Simulation summary

According to PBEsol, Rb₂Li₂SeS [P2₁/m] (2:2 superlattice) has a mean electron mass of 0.28 electron masses.

At the PBE+D3(BJ) level, a nanosheet of TiTe₂ (two monolayers in the same orientation, tellurium above tellurium) shows a lattice constant a of 3.666 Å, a mean distance to the nearest neighbour of 2.752 Å, a height between the outermost atoms of 10.82 Å and a spacing of the two layers' centres of 7.287 Å.

In the lab, Al (Fm-3m) shows a band gap of 0 eV (a metal, no gap). At the LDA level, Al [Fm-3m] shows a calculated band gap of 0.00 eV.

In experiments on TiO2 (I41/amd), the band gap is 3.29 eV (anatase). According to HSEsol, anatase TiO₂ [I4₁/amd] has a calculated band gap of 3.58 eV.